[PBEsol] Ga2 La1 Zn1 (space group #166): Debye temperature from elastic wave velocities = 303.1 K
[PET-MAD-S 1.6 (machine-learned potential)] MgB2C2 (space group Pnnm), at 15 GPa: isotropic average of the lattice thermal conductivity tensor at 300 K = 64.30 W/(m·K), isotropic average of the lattice thermal conductivity tensor at 300 K in the absence of isotopic disorder = 73.47 W/(m·K)
[r2SCAN] YSF (space group Pnma), -3% biaxial strain in the (001) plane: static dielectric constant = 11.0
[TM] Ni5 Sb1 Te2 (space group #139), at 4 GPa: calculated Eg = 0.00 eV
[LDA (VWN)] C1 Ga2 La1 Mo2 (space group #123), lattice parameters set to LaMo2Si2C values: density of electronic states g(E) within roughly 0.2 eV on either side of the Fermi level = 0.568 states/eV per atom
[r2SCAN] Ca2 Cu1 Ga1 Rh1 (space group #44): frequency of the lowest Γ-point optical mode (negative values denote imaginary frequencies) = 103.6 cm-1
[r2SCAN+SOC] MnIn2 (space group P4/mmm): density of electronic states g(E) within roughly 0.2 eV on either side of the Fermi level = 0.509 states/eV per atom, maximum local spin moment = 3.675 Bohr magnetons, maximum absolute m_orb over all atomic sites = 0.011 Bohr magnetons
[PBEsol] Ga3 N2 Sb1 (space group #8): frequency of the lowest Γ-point optical mode (negative values denote imaginary frequencies) = 53.50 cm-1
[optB88-vdW] SiTeH2 (space group Cm): average volume per atom = 23.8 Å³ per atom
[PBEsol] Zn5S2Se3 (space group R3m): E_f = -0.72 eV atom⁻¹
[SevenNet-l3i5 (machine-learned potential)] Au1 Ge1 La2 (space group #225) (remark: without LO-TO splitting): highest Γ-point phonon frequency = 98 cm-1
[PBEsol on HSE06 bands + spin-orbit coupling] CuPt-ordered InAlP2 (space group R3m), +1% uniaxial strain along [0001]: spherically averaged electron mobility μn (300 K) = 326.4 cm²/(V s), electron mobility μe in the loading direction at T = 300 K = 417.8 cm²/(V s), mean electron mobility transverse to the applied stress at 300 K = 280.6 cm²/(V s), 300 K hole mobility μp, avg. over crystal directions = 167.9 cm²/(V s), average μh normal to the stress axis at 300 K = 223.6 cm²/(V s); vs measured: Al0.5In0.5P (alloy, F-43m): electron mobility = 400 cm²/(V s) (1e+17 carriers per cm³, 300 K, n-type, Se-doped)